Computed values

Within r2SCAN, ordered Ba1.5Sr1.5Pd2 (space group Amm2) is found to have a real relative permittivity (n² − k²) at 633 nm of 1.8 and an imaginary part of the dielectric constant at a wavelength of 633 nm of 14.
Within r2SCAN, NiPdAu (space group P4/nmm) is found to have a theoretical band gap with SOC of 0.00 eV.
Within r2SCAN, Nb9Te2S3 (space group P21/m) is found to have a Fermi-level density of states of 0.49 per eV per atom.
La2PdGe2 (space group C2/m) was studied in r2SCAN, where its shortest Ge–Ge bond length equals 2.49 Å, its closest Pd–Ge contact distance equals 2.58 Å, its closest La–Ge contact distance equals 3.04 Å and its closest La–Pd contact distance equals 3.12 Å.